## Σ85 (11 7 0)[001] symmetric tilt grain boundary in bcc Mo
DFT-r2SCAN results
largest interstitial void radius, measured to the nearest nucleus: 2.07 angstrom